Simulation summary

bare TiN(100) versus amorphous SiO2 with 4.1 OH per nm², initial uptake of tricarbonyl(1,3-cyclohexadiene)ruthenium after the inhibitor acetic acid (100 Pa; a full layer wherever it stays), precursor at 10 Pa by transition-state theory on optB88-vdW//r²SCAN+rVV10 (no better than guessing on published processes) (remark: r2SCAN+rVV10 missed its lab check on sticking probabilities; first steps on ideal surfaces, not a film's selectivity; one patch of a glass that a learned potential made; the slab has a lower form; this approach missed its lab check on selectivity; uptake on TiN(100) may be too low) -> log₁₀(r(TiN(100))/r(SiO2)), T = 150 °C -30.5